Computed values

optB88-vdW//rev-vdW-DF2 run on CH2–N bond-breaking step CH2N* → CH2* + N* on Al-terminated D023-ZrAl3(110) (remark: not checked against measurements) finished: reaction energy (each species adsorbed separately) = -0.73 eV